Computed values

Q: What does PBEsol+SOC give for cubic BaSrUNiO₆ in F4̄3m, #216 (remark: doubtful: the cell and its end members may not have kept one structure)?
A: The mixing enthalpy with respect to Fm3̄m Ba₂UNiO₆ and Fm3̄m Sr₂UNiO₆ is -32.86 meV/atom.